First-principles data

r2SCAN (VASP) run on BP [F-43m], Sn on B's site at the coherent twin boundary on (111), a rotation twin, charge +1, relative to its site in the bulk on the polar fault's lower-energy side (remark: not checked against measurements; uncertain by about 0.005 eV from the potential step across the fault) finished: site energy (1.0 Å from the fault's middle towards the anion face, in hexagonal stacking) = -0.154 eV, site energy (1.6 Å from the fault's middle towards the cation face, in cubic stacking) = -0.064 eV, site energy (3.6 Å from the fault's middle towards the anion face, in cubic stacking) = 0.023 eV, site energy (4.3 Å from the fault's middle towards the cation face, in cubic stacking) = 0.048 eV, site energy (6.9 Å from the fault's middle towards the cation face, in cubic stacking) = 0.046 eV
RPBE on rescaled r2SCAN geometries (VASP) run on ScAl₃ [Pm-3m, no. 221], Pd_Al at the (111) CTB, twinned by reflection, its bulk site taken as zero (remark: not checked against measurements) finished: site energy (0.0 Å from the fault's middle, beside 8 Al and 4 Sc) = -0.113 eV, site energy (2.3 Å from the fault's middle, beside 8 Al and 4 Sc) = 0.083 eV
r2SCAN (VASP) run on AlSb [F-43m], interstitial Li at the intrinsic stacking fault on (111), charge +1, relative to its lowest site in the bulk on the polar fault's lower-energy side (remark: not checked against measurements; uncertain by about 0.005 eV from the potential step across the fault) finished: site energy (1.7 Å from the fault's middle towards the cation face, beside 3 Al and 3 Sb) = -0.012 eV, site energy (4.9 Å from the fault's middle towards the anion face, beside 4 Sb) = -0.007 eV, site energy (4.9 Å from the fault's middle towards the cation face, beside 4 Al) = 0.044 eV, site energy (5.8 Å from the fault's middle towards the anion face, beside 4 Al and 6 Sb) = 0.056 eV, site energy (12.1 Å from the fault's middle towards the cation face, beside 4 Al) = 0.057 eV
GGA-PBEsol run on Co [Fm-3m, no. 225], silver impurity atom on the (111) facet, unreconstructed stepped (332) slab, type-B close-packed step edge with a triangular microfacet, terraces 11.3 Å across, 7.3 Å of step per Ag impurity, with Ag on an outermost-layer Co site at the centre of the terrace taken as zero (remark: not checked against measurements) finished: site energy (in place of a step-edge Co atom) = -0.52 eV, site energy (in place of a top-layer Co atom at the step's foot) = 0.81 eV, site energy (attached to the step as an adatom, with the extra Co atom at the bulk's energy) = -0.49 eV, site energy (as an adatom on the terrace, with the extra Co atom at the bulk's energy) = -0.02 eV